Simulation summary

RPBE run on Ni solute at the CSL-matched Cu(111)‖Ru(0001) interface, Γ = 1/0.72 atoms/nm², 13:12 interface supercell, twisted by 16.1°, Ru lattice strained -2.7% and -2.7% (remark: the same calculation in r2SCAN missed its lab check; an idealized interface, with no sites tried inside the Ru; the conductor would break within itself first) finished: effect of solute on work of separation, per solute atom, Rice-Wang (positive = cohesion-enhancing, negative = embrittling), Cu-side fracture surface carrying the solute = 0.07 eV
harmonic transition-state theory on optB88-vdW//rev-vdW-DF2 run on SiBr* + H* → HBr* + Si* on an Si-terminated tetragonal-phase MoSi₂(112) slab (remark: the same calculation in rev-vdW-DF2 missed its lab check on barriers; the surface itself rearranges) finished: log10 of the forward rate constant in s⁻¹ at 200 °C, per site at unit coverages = -0.4, log10 of the forward rate constant in s⁻¹ at 300 °C, per site at unit coverages = 2.0, log10 of the forward rate constant in s⁻¹ at 400 °C, per site at unit coverages = 3.6
r2SCAN+rVV10 run on NH₂/NH-terminated amorphous Si₃N₄ (4.3 NH₂/nm², 4.3 NH/nm²), reaction N-H* + HfCp2Me2 → N-Hf(C5H5)2Me* + CH4 (HfCp2Me2 = bis(cyclopentadienyl)dimethylhafnium), surface cell area 1.16 nm² (remark: not checked against measurements; its edge-sharing tetrahedra may be unusually reactive; one patch of a glass that a learned potential made; the slab has a lower form) finished: energy of the adsorbed products relative to the separated reactants = -2.01 eV, E(separated products) − E(separated reactants) = -1.81 eV, byproduct desorption energy, E_des = 0.20 eV
rev-vdW-DF2 run on the reaction cyclo[CH(SiH2)CHCHCHCH]* → cyclo[CH(SiH)CHCHCHCH]* + H* on Ni-terminated δ-Ni2Si(100) (axes b < a < c) (remark: not checked against measurements) finished: reaction energy E_rxn, non-interacting separate adsorbates = 0.12 eV
r2SCAN+rVV10//rev-vdW-DF2 run on surface reaction N₂(ads) → 2 N(ads) on Si-terminated WSi₂(112) (tetragonal phase) (remark: the same calculation in rev-vdW-DF2 missed its lab check; the surface itself rearranges) finished: forward barrier Ea,fwd, referenced to the adsorbed reactant = 1.02 eV, apparent activation energy relative to the gas-phase reactant = 0.89 eV
HISS run on interstitial H in a non-crystalline In-Ga-Zn mixed oxide (In:Ga:Zn = 1:3:6 by moles of metal), 154-atom model no. 8, EF = E_CBM, chemical potential from ½H₂ (remark: a learned potential made the glass; not checked against measurements) finished: formation energy of the most favorable site in the +1 charge state = -0.49 eV, formation energy E_f at the most favorable site for charge -1, with the -1 state restricted to the hydride = 0.11 eV
optB88-vdW//rev-vdW-DF2 run on reaction Si(CH3)2(N(C(CH3)(NCH3))(CH3))* → Si(CH3)(N(C(CH3)(NCH3))(CH3))* + CH3* on Ir(111) (remark: not checked against measurements) finished: reaction energy E_rxn, non-interacting separate adsorbates = -0.37 eV
r2SCAN run on amorphous phase of In-Ga-Zn-O with 3:1:2 cation stoichiometry, Zn atom (bonded to 4 O; 3.67 Å from the defect) at interstitial H (charge +1; as a hydroxyl; nearest metals Zn at 2.2 Å, Ga at 2.5 Å, Ga at 2.8 Å, Zn at 2.8 Å and In at 3.0 Å) (remark: not checked against measurements; a learned potential made the glass; without the cell's charged background, about 0.2 eV higher per unit of positive charge; with the core hole its sign may differ) finished: initial-state contribution to the Zn 1s binding energy shift from the average over Zn atoms in the defect-free film = -0.14 eV, initial-state Zn 1s core-level binding energy shift relative to the same atom in the defect-free structure = -0.16 eV
binary-encounter-Bethe (BEB) theory on Hartree-Fock orbitals with an ωB97M-V threshold run on gaseous Ta(allyl)Cl4, name: (allyl)tetrachlorotantalum (remark: not checked against measurements; Hartree-Fock's electronic state may differ from DFT's) finished: total electron ionization cross section at 70 eV = 22.6 Å², total electron ionization cross section at 100 eV = 21.9 Å², total electron ionization cross section at 200 eV = 17.2 Å², total electron ionization cross section at 500 eV = 10.0 Å², total electron ionization cross section at 1000 eV = 6.04 Å²
HSE06 run on monoclinic zirconia, Hᵢ–F_O pair, charge +1, spin 1/2, on the O site with 3 Zr at a mean 2.09 Å, about C1 symmetry, nucleus: Zr with 7 O at 2.07 to 2.31 Å, 3.31 Å from the atom with the most spin (remark: hardly checked against measurements for such a metal; this charge is never the stable one; the orbital term is left out, and may be large; the isotropic part lacks core polarization) finished: ⁹¹Zr dipolar hyperfine term T (A∥ = a_iso + 2T) = -1.60 MHz
RPBE//rev-vdW-DF2 run on the reaction N2H4* → 2 NH2* on Rh(111) precovered with 1.9 acac per nm², 1.57 nm² cell, acac: acetylacetonate (remark: not checked against measurements) finished: reaction energy E_rxn, non-interacting separate adsorbates = -0.96 eV
HSE06 run on 2H-WS2 [P63/mmc], interstitial Ar, with the pure elements as reservoirs (remark: a lower state may be missing; not checked against measurements) finished: defect formation enthalpy with the Fermi energy at midgap = 4.16 eV, lowest-formation-energy charge state at midgap = 0.00 e, energy of formation for net charge 0 with the electron chemical potential at the VBM = 4.16 eV
r2SCAN+rVV10 run on Mo(110) with half a monolayer of O adsorbed at three-fold hollows in a (2×1) pattern, C atom (in C4H10Ga; bonded to 3 H and C; one of 2 alike) of reacted GaEt3 (split into C4H10Ga (on O) and C2H5 (on Mo)), adsorption density 0.89 nm⁻² (remark: other products may be lower) finished: r(C-H) = 1.09 Å, C–C bond length = 1.53 Å, z − z(top heavy atom of the adsorbate-free surface) = 3.0 Å
HSE06 run on oxygen interstitial defect in a-In-Zn-O, In/Zn = 5/1, site that at defect charge 0 hosts a peroxo group, with two O–In bonds of 2.16 and 2.24 Å from one O and two of 2.16 and 2.28 Å from the other (remark: a learned potential made the glass; not checked against measurements, and a related check on crystals missed; a single hole may be bound too weakly; one site in one model; includes a lasting rearrangement of the glass) finished: charge-state transition level (0/-) under the CBM = -0.12 eV, charge-state transition level (-/2-) under the CBM = 0.79 eV, charge-state transition level (0/-) referenced to the VBM = 1.87 eV, charge-state transition level (-/2-) referenced to the VBM = 0.96 eV
r2SCAN with a full core hole run on amorphous In-Ga-Zn oxide (In:Ga:Zn = 2:1:1), O atom (of those within 4 Å) whose 1s level changes most at an O vacancy (charge 0) (remark: such values missed their lab check; a learned potential made the glass; some sites may ionize in a larger cell; some sites include a lasting rearrangement of the glass) finished: mean O K-edge absorption onset over 16 sites (cross-section threshold 0.25 Mb, 1 eV broadening, calibrated to the measured ZnO peak) = 531.40 eV, O K-edge XAS leading-edge position at a cross section of 0.25 Mb, minimum over 16 absorbing sites, with 1 eV broadening and energies calibrated to the measured ZnO peak = 530.51 eV, O K-edge XAS leading-edge position at a cross section of 0.25 Mb, maximum over 16 absorbing sites, with 1 eV broadening and energies calibrated to the measured ZnO peak = 532.10 eV, site-to-site variation in the oxygen K-edge onset (1σ, 16 sites) = 0.39 eV, mean O K-edge onset energy of the 3 sites coordinated by 2 In and 1 Ga (at a cross section of 0.25 Mb, 1 eV broadening, aligned to the experimental ZnO peak) = 531.64 eV, mean O K-edge onset energy of the 4 sites coordinated by 2 In and 1 Zn (at a cross section of 0.25 Mb, 1 eV broadening, aligned to the experimental ZnO peak) = 530.98 eV
r2SCAN with semicore states run on amorphous ternary oxide containing gallium and zinc in a mole ratio of 1 to 2, Zn atom (bonded to 4 O at 1.91 to 2.18 Å), quenched structure 1, no defects (remark: such values missed their lab check; a learned potential made the glass) finished: nuclear quadrupole coupling constant C_Q of ⁶⁷Zn = 25.8 MHz
ωB97M-V//ωB97X-D3(BJ) run on production of NCO⁻ plus Te(NCO) by dissociative attachment of a free electron to vapor-phase Te(NCO)₂ (remark: not checked against measurements) finished: thermodynamic threshold energy at 0 K = -1.03 eV
transition-state theory on r2SCAN+rVV10 run on H-passivated 4H-SiC(0001) with one H atom per top-layer Si, bis(ethylcyclopentadienyl)ruthenium adsorbed, surface cell area 0.98 nm² (remark: not checked against measurements; crowded by its periodic images; on the hexagonally stacked one of this polytype's two terraces) finished: activation energy for molecular desorption from the Arrhenius equation at 250 °C = 0.51 eV, log10(A_des / s⁻¹) for molecular desorption at 250 °C = 16.8, log10 of the molecular desorption rate constant in s⁻¹ at 150 °C = 10.7, log10 of the molecular desorption rate constant in s⁻¹ at 250 °C = 11.9, log10 of the molecular desorption rate constant in s⁻¹ at 350 °C = 12.7
a collision-limit estimate on ωB97M-V//PBE0-D3(BJ) with Lindemann falloff run on the gas-phase reaction Pt(acac)2 → Pt(acac) + acac, acac: acetylacetonate (remark: not checked against measurements) finished: lg(k_upper / s⁻¹) at 300 °C, 100 Pa of N₂ = -18.6
DD-PBE0 on HSE06 geometries run on silicon (Si), In_Si–Ga_Si pair, charge -1, spin 1/2, about C3v symmetry, nucleus: Si with 4 Si at 2.35 to 2.36 Å, 7.94 Å from the atom with the most spin, mean of 3 alike finished: Voronoi spin population of the atom = 0.012 electrons
B2GP-PLYP-D3(BJ)//ωB97X-D3(BJ) run on gaseous Ta(NtBu)Br, name: bromo(tert-butylimido)tantalum (remark: a ground state's spin is unsure) finished: Eel(S = 1) − Eel(S = 0) = 0.09 eV
PBEsol ΔSCF on r2SCAN+rVV10 geometries run on clean β-Ga₂O₃(010) slab, surface Ga atom (bonded to 3 O, and to Cl of the adsorbate; 0.1 Å below the adsorbate-free surface's top heavy atom; one of 2 alike) beside the adsorbed product of the step HfCl4 → HfCl3* + Cl*, adsorption density 0.73 nm⁻² (remark: its lab check passed, but had no case like this; the surface is metastable, as it has a lower form; the product may have lower forms) finished: XPS chemical shift of Ga 2p3/2 from the substrate component = 0.64 eV
B3LYP-D4/C-PCM run on intermediate 2 of the aqueous GaCl₂(H₂O)-AsH₂ + HF reaction (Ga-As bond breaking, cluster model of GaAs), 3 further explicit waters, etchant at 1 mol/L, a path on which the metal first binds the new group; at this point: with the bond whole and a new group other than water on the metal finished: d(Ga–As) for the bond to the leaving group = 2.660 Å, d(Ga–F) of the new bond = 1.860 Å, bond angle between the newly attached and departing groups = 84 °
HSE06 (partly with r2SCAN force constants) + T-matrix and Boltzmann transport run on aluminum nitride (AlN), Ru_Al center, charge state +1, free-carrier scattering neglected, defect concentration 1 × 10²⁰ cm⁻³ (remark: the same calculation in r2SCAN missed its lab check on dopants that give free carriers; from a small supercell, whose images affect the defect strongly) finished: mean phonon-defect scattering rate τ⁻¹ at 2 THz from the mass perturbation VM alone = 1.2 ns⁻¹, mean phonon-defect scattering rate τ⁻¹ at 3 THz from the mass perturbation VM alone = 9.2 ns⁻¹, mean phonon-defect scattering rate τ⁻¹ at 4 THz from the mass perturbation VM alone = 67 ns⁻¹, mean phonon-defect scattering rate τ⁻¹ at 6 THz from the mass perturbation VM alone = 180 ns⁻¹, mean phonon-defect scattering rate τ⁻¹ at 8 THz from the mass perturbation VM alone = 60 ns⁻¹, mean phonon-defect scattering rate τ⁻¹ at 12 THz from the mass perturbation VM alone = 65 ns⁻¹
HSE06 on r2SCAN geometries run on BeSe [F-43m], extrinsic stacking fault on (111), repeated every 48 Å finished: theoretical bandgap of the fault-free crystal = 3.487 eV
harmonic transition-state theory on rev-vdW-DF2 run on the reaction Ta(NH2)I2* → Ta(NH2)I* + I* on N-terminated ε-TaN(10-11) (remark: this method missed its lab check on barriers) finished: log10 of the forward rate constant in s⁻¹ at 200 °C = 10.9, log10 of the forward rate constant in s⁻¹ at 300 °C = 11.1, log10 of the forward rate constant in s⁻¹ at 400 °C = 11.3, log10(k_rev/s⁻¹) at 300 °C, per site at unit coverages = 6.5
r2SCAN+rVV10 run on H-passivated Ge(110), neutral P atom on Ge's site, 1.36 nm² supercell (remark: this method missed its lab check) finished: ΔE_seg(L6→L1, the top layer), negative for favourable segregation = -0.06 eV, segregation energy from the sixth atomic layer to the second atomic layer, negative if favourable = 0.01 eV, subsurface segregation energy from layer 6 to layer 3, negative if favored = 0.02 eV, segregation energy from the sixth to the fourth atomic layer, negative if favourable = 0.00 eV, segregation energy from the sixth atomic layer to the top atomic layer, with that site's H gone to the gas as ½ H2 (negative if favourable) = -1.20 eV
r2SCAN+rVV10 run on layered hexagonal (held flat) Al0.67Sc0.33N with Ga on 16.7% of the cation sites, stress-free, one quasi-random Al24Sc16Ga8N48 cell (remark: not checked against measurements) finished: relative energy (wurtzite phase = 0) = 120.1 meV per formula unit
rev-vdW-DF2 with HSE06 band edges run on 2H-tungsten diselenide [P6₃/mmc, hexagonal], Sc_W center, using elemental reference phases for the atomic chemical potentials (remark: not checked against measurements) finished: defect formation enthalpy with the Fermi energy at midgap = -0.81 eV, lowest-formation-energy charge state at midgap = -1 e
scalar-relativistic r2SCAN run on free pair of neutral oxygen and osmium atoms, lowest state identified, atoms colliding head-on, vs. initial relative kinetic energy (remark: not checked against measurements) finished: turning-point distance for a collision energy of 300 eV = 0.679 Å, turning-point distance for a collision energy of 1000 eV = 0.4826 Å, turning-point distance for a collision energy of 3000 eV = 0.3279 Å
r2SCAN+rVV10 run on a bilayer of H-MoSTe (S-Mo-Te from the bottom) on MoSe2 in AbA CaC stacking, sites lettered from the bottom, anions in capitals, strained to a common lattice (remark: not checked against measurements) finished: Ev(Γ) vs. top-surface vacuum level = -3.842 eV, layer 1 character of the valence-band maximum (bottom layer = 1) = 61 %, layer 2 character of the valence-band maximum (bottom layer = 1) = 39 %, vacuum-aligned CBM at fractional position 0.56 along Γ→K (top-side vacuum reference) = -3.336 eV, CBM weight on layer 1 from the bottom = 2 %, CBM weight on layer 2 from the bottom = 98 %
r2SCAN+rVV10 run on Y-doped polar orthorhombic Hf₀.₅Zr₀.₅O₂ (Pca2₁) with Y on 6.25% of cation sites and charge-compensating vacancies on 1.56% of O sites, ε = -3% (biaxial), (111) film, Hf₁₅Zr₁₅Y₂O₆₃ SQS supercell, uniform P reversal along the tetragonal-mediated path finished: transition-state volume per cation = 33.09 Å3, theoretical energy band gap (at the transition state) = 4.10 eV